Simulation summary

Within HSE06, Ga on the In site (site 1 of 6) in AgIn₆Au₅Sn₃ [P1] (1 in 12) is found to have a density of states within about 0.4 eV of the Fermi level of 0.301 states/eV per atom.